At the LDA level, AgF [P6_3/mmc] (ε_biax = -2.4% in the (0001) plane) (remark: doubtful: it relaxed to a cell whose proportions differ from the given one's by over 8%) shows a N(E) within ~0.2 eV of EF of 0.242 states/eV per atom, an average band velocity magnitude at EF of 1.492 10⁵ m/s, a strain energy Es of 5.768 meV atom⁻¹ and a direction-averaged in-plane stress σip (positive for tension) of -2.805 GPa. According to EAM (force field), W7Ag [C2/m] (remark: without LO-TO splitting) has a top zone-centre optical mode of 236 cm⁻¹. At the r2SCAN level, Li2MgGeTe4 [I-4] (remark: doubtful) shows an effective mass of electrons of 0.67 mₑ. At the PBEsol level, CsRbY2O4 [P-6m2] (on the lattice of CsRbLa2O4) shows a softest optical mode frequency at q = 0 (negative if unstable) of 35.62 cm⁻¹, an average high-frequency dielectric constant of 3.969, a direction-averaged n(0) of 1.992 and a birefringence (ne − no) of -0.106. At the PET-OMat-S (machine-learned potential) level, Mg5SSe4 [I4/mmm] (+1.5% biaxial strain in the (001) plane) shows a strain energy Es of 3.593 meV atom⁻¹ and a direction-averaged in-plane stress σip (positive for tension) of 1.827 GPa. At the HSE06 level, Sc3SbGa4O12 [P2] (remark: doubtful: the cell and its end members may not have kept one structure) shows an energy relative to the composition-weighted average of ScGaO3 and SbGaO3 in their Pcca forms of 9.539 meV atom⁻¹. According to HSE06, AlGa3N2Sb2 [P3m1] has a formation energy of -0.04 eV/atom. According to HSE06, Ga5PSb4 [I-4] has a theoretical band-gap energy of 1.07 eV. At the PBEsol level, YPt3B [P4mm] shows a softest optical mode frequency at q = 0 (negative if unstable) of 87.33 cm⁻¹, a ρab (phonon-limited, 300 K) of 10.63 μΩ·cm, a phonon resistivity ρph parallel to c at room temperature of 8.644 μΩ·cm, an electron-phonon coupling strength λ of 0.150 and an electronic mean free path ℓ at room temperature of 23.91 nm. At the WC level, ScTiMo4 [F-43m] shows a theoretical band-gap energy of 0.00 eV. According to PBEsol, MgCd4S5 [I-4] has an elastic stiffness constant C33 of 73.41 GPa, an elastic stiffness constant C44 of 26.24 GPa, a VRH Poisson's ratio of 0.367, a vL (polycrystal) of 4.395 km s⁻¹, a speed of sound (shear waves, polycrystal) of 2.014 km s⁻¹ and a Debye temperature (elastic) of 233.4 K. At the GFN1-xTB (tight binding) level, Ga4PAs2Sb [R3m] shows a softest optical mode frequency at q = 0 (negative if unstable) of 27.31 cm⁻¹. According to HSE06, Hg2SeTe [Pmmn] (remark: doubtful: it includes the strain energy of another functional's geometry) has a formation energy of -0.07 eV/atom. At the HSE06 level, NbCu [P6_3/mmc] shows a N(E) within ~0.2 eV of EF of 0.317 states/eV per atom, an average band velocity magnitude at EF of 4.397 10⁵ m/s, a GH of 41.93 GPa, a Young's modulus E in the Hill approximation of 115.7 GPa, an elastic stiffness constant C11 of 199.6 GPa and an elastic stiffness constant C12 of 154.6 GPa. At the r2SCAN level, gamma′-Co4N (ε_biax = +2.4% in the (001) plane) shows a density of 7.894 g cm⁻³, a mean distance to the closest neighbouring atom of 2.015 Å, a minimum distance from Co to its nearest neighbors of 1.826 Å, a longest Co–neighbour distance in the first coordination sphere of 2.682 Å and a strain perpendicular to the (001) plane of -1.422 %. At the PBEsol level, Pd3PtGeSi3 [P4mm] shows a N(E) within ~0.2 eV of EF of 0.352 states/eV per atom. According to LDA, BaMgPd2 [R-3m] has a V/N of 23.4 A^3/atom. At the r²SCAN+rVV10 level, WNi3Mg2 [P4/mmm] shows a V/N of 13.3 A^3/atom. According to HSE06, Ga3AlPN3 [Pm] (uniaxial [100] strain of +0.8%) has a theoretical band-gap energy of 0.69 eV. At the PBEsol level, W3TiCN3 [P4mm] (in the Hf3TiCN3 lattice) shows a N(E) within ~0.2 eV of EF of 0.523 states/eV per atom. At the PET-OMat-S (machine-learned potential) level, SnGe3S2Se2 [R3m] (-1.5% biaxial strain in the (0001) plane, other dimensions held) shows a softest optical mode frequency at q = 0 (negative if unstable) of 44.55 cm⁻¹. According to PBEsol, K2Ca2I5Br [Amm2] has a formation energy of -1.81 eV/atom. According to GAM, Sn9Si [I-4] has a V/N of 36.7 A^3/atom. At the r²SCAN-L level, Cd2MgSe2Te [P3m1] shows a theoretical band-gap energy of 1.08 eV.